{"compound": "a-SiO2 (4.1 OH/nm²)", "system": "etch step (*O)2SiF2 + H2(g) → (*O)SiHF2 + *OH (H2 breaking the Si-O back bond; once the site has reacted with 1 HF), reacting Si: initial d(Si-F) = 1.57, 1.58 Å, d(Si-O) = 1.60, 1.61 Å, 1.61 Å bond broken, 1.45 nm² supercell", "method": "r²SCAN+rVV10", "remark": "one patch of a glass that a learned potential made; one site of one small amorphous model; the surface is metastable, as it has a lower form", "pre-reaction highest occupied energy level of the slab with respect to vacuum [eV]": -8.03, "slab LUMO energy vs. vacuum before the reaction step [eV]": -1.71, "change in outward dipole moment per cell from the initial surface to the transition state [e Å]": -0.09}
{"compound": "gaseous MoCp2H2⁺", "system": "doublet, cation of: bis(cyclopentadienyl)dihydridomolybdenum", "method": "ωB97X-D3(BJ)", "Hirshfeld charge on Mo [e]": 0.53, "Hirshfeld (stockholder) charge per cyclopentadienyl fragment [e]": 0.28, "Hirshfeld charge of each terminal hydrogen attached directly to the central molybdenum [e]": -0.04, "Mo Hirshfeld spin population": 0.85, "Hirshfeld spin population on each cyclopentadienyl ligand": 0.07, "Hirshfeld spin density on each terminal H of the central Mo atom": 0.01}